Simulation summary

[HSE06] 2H-niobium(IV) selenide, Nb-site Fe (Fe_Nb), sublattice concentration 1/8 (remark: doubtful): DOS spin polarization near E_F = -30.99 %
[optPBE-vdW] MnCo2Sn (Fm-3m) (remark: doubtful: the average over energy may be far from the value at the Fermi level itself, and can even change the other way): DOS spin polarization near E_F = 53.54 %
[r2SCAN] Co3MoRh3Ta (P-6m2, No. 187), neutral H in an interstitial position (H_i), 24-atom host supercell: DOS spin polarization near E_F = -22.27 %, total magnetic moment per cell = 9.87 Bohr magnetons, highest spin moment of any atom = 1.381 Bohr magnetons
[HSE06] AlGdPd (P-62m, No. 189), (10-10)-oriented surface, 6.2-Å-thick slab: DOS spin polarization near E_F = 3.12 %, highest spin moment of any atom = 7.137 Bohr magnetons